Sc3Cu2Zn in P-3m1, neutral Cu vacancy defect (Vac_{Cu}) (site 3 of 3), 36-atom cell, from the pure elements by PBEsol → defect formation energy 1.34 eV
zinc metasilicate in Ibam, Sn-on-Si substitution (Sn_{Si}), 1 in 12 by PBEsol → substitution energy 4.83 eV
Cs2WSBr5 in I4mm by r2SCAN → lattice constant a 7.586 Å, lattice constant c 10.76 Å
K3TaSeTe3 in R3m, neutral Te-on-Ta antisite, 32-atom cell by r2SCAN → net spin moment of the cell 1 μB, largest spin moment on one atom 0.191 μB
In7AlAs3Sb5 in P3m1, neutral Sb interstitial (Sb_{i}), 48-atom cell by r2SCAN → largest shift of a host atom 1.455 Å
tellurium in P3121, (0001) facet, 9.9 Å film by PBEsol → surface energy 0.49 J/m2
HfMnIrRh in F-43m by HSE06 → net moment 1.26 μB/atom
SrAg2GeS4 in Pmn21, (010) surface, 13.0 Å film by PBEsol → theoretical smallest direct gap 1.676 eV
Mg5ZnGe3O12 in P1 by PBEsol (remark: doubtful) → hole mass (harmonic mean over directions) 5.741 m_e
TlFeBr3 in Pnma, (010) facet, 5.7 Å film by HISS → net moment 0.80 μB/atom
MgCN2 in I-42d, (110) surface, 6.3 Å film by vdW-DF2 → ionization energy 6.67 eV
La4ZrTi3Si4 in I-42m by TPSS → theoretical band gap 0.00 eV
SrGeF6 in R-3, neutral F vacancy, 32-atom cell by r2SCAN → net spin moment of the cell 1 μB, largest spin moment on one atom 0.199 μB
Sb3Te2Se2 in C2/m, (110) surface, 12.2 Å film by HSE06 → work function 4.18 eV
Ta3Sn in P4/mmm by r²SCAN+SOC → density of states within about 0.4 eV of the Fermi level 0.655 states/eV per atom
TaCoTe2 in P21/c by r²SCAN+D3(BJ) → energy of formation -0.30 eV/atom